DFT results

With PET-MAD-S 1.6 (machine-learned potential), we obtain for trigonal Se (remark: doubtful: it includes the strain energy of another functional's geometry) an energy relative to the P3221 structure of -0.28 meV/atom.